First-principles data

Crystal	Case	Functional	Remark	Result
Ar solute at the Σ11 (332)/[11̄0] symmetrical tilt grain boundary of bcc Mo	one solute atom per 0.93 nm²	RPBE	the same calculation in r2SCAN missed its lab check	lowest segregation energy, referenced to a substitutional site in bulk Mo (negative values favour segregation) -1.67 eV
Ca at the Mo(001)/TiN(001) coincidence interface	substituting on the most open Mo site, one solute atom per 0.79 nm², matched at 8:9 surface cells, rotated by 45°, TiN strained by -0.7% and -0.7%	DFT-r2SCAN	not checked against measurements; an idealized interface, with no sites tried inside the TiN	impurity segregation energy with respect to the substitutional position in bulk Mo (negative = attractive) -2.53 eV
interfacial Zn in the Mo(110)/Ta-TaN(0001) coincidence interface (Ta-terminated TaN, WC structure type)	substituting on the most compressed Mo site, one solute atom per 1.05 nm², matched at 15:14 surface cells, rotated by 0.4°, TaN strained by 1.4% and -0.7%	DFT-r2SCAN	not checked against measurements; an idealized interface, with no sites tried inside the TaN	impurity segregation energy with respect to the substitutional position in bulk Mo (negative = attractive) 0.23 eV
Sc segregant at the Al-terminated Mo(110)/α-Al₂O₃(0001) coincidence interface	most stable interstitial site, one solute atom per 0.77 nm², matched at 11:4 surface cells, rotated by 7.1°, Al2O3 strained by 2.4% and -3.9%	DFT-r2SCAN	not checked against measurements; an idealized interface, with no sites tried inside the Al2O3; the cell's two interfaces act on each other across the thin layer	impurity segregation energy with respect to the substitutional position in bulk Mo (negative = attractive) -1.83 eV